Compound  Space group  Functional  Remark  Result
SnZr3S8  C2/m  rVV10  -  density of states within about 0.4 eV of the Fermi level 0.124 states/eV per atom
SnHfSe4  P-1  r2SCAN+D3(BJ)  -  density of states within about 0.4 eV of the Fermi level 0.216 states/eV per atom; highest zone-centre vibration of the computed cell 236.6 cm⁻¹
Sc2SbAs  P4/mmm  r2SCAN+rVV10  -  density of states within about 0.4 eV of the Fermi level 0.134 states/eV per atom
MnP-type vanadium(II) sulfide  -  HSE06 hybrid DFT  -  density of states within about 0.4 eV of the Fermi level 0.489 states/eV per atom
N2Te3O2  C2/c  HSE06+D3(BJ)  doubtful  density of states within about 0.4 eV of the Fermi level 0.120 states/eV per atom
Pd4Zr3P4  I-42m  rev-vdW-DF2  -  density of states within about 0.4 eV of the Fermi level 0.319 states/eV per atom
FeRuPt2  P4/mmm  optB88-vdW  -  density of states within about 0.4 eV of the Fermi level 1.176 states/eV per atom; spin polarisation near the Fermi level 1.08 %; largest spin moment on one atom 2.795 μB
Hf2ZrVZn2Ga2  C222  SOGGA  -  density of states within about 0.4 eV of the Fermi level 0.684 states/eV per atom
SnGaCuZr  P-1  HSE06 hybrid DFT  -  density of states within about 0.4 eV of the Fermi level 0.288 states/eV per atom
W4AlGa  Cmmm  DFT-LDA  doubtful: the average over energy may be far from the value at the Fermi level itself, and can even change the other way  density of states within about 0.4 eV of the Fermi level 0.651 states/eV per atom
Zn4Ca4SiGe3  Imm2  DFT (PBEsol)  -  density of states within about 0.4 eV of the Fermi level 0.252 states/eV per atom; shear modulus (Hill average) 43.73 GPa; Young's modulus (Hill average) 104.1 GPa; highest zone-centre vibration of the computed cell 320.8 cm⁻¹; energy of mixing from CaZnSi and CaZnGe in the P63/mmc structure 0.321 meV/atom; Poisson's ratio (Hill average) 0.191
Ni2LaSi2  I4/mmm  DFT (PBEsol)  -  density of states within about 0.4 eV of the Fermi level 0.811 states/eV per atom; highest zone-centre vibration of the computed cell 342.1 cm⁻¹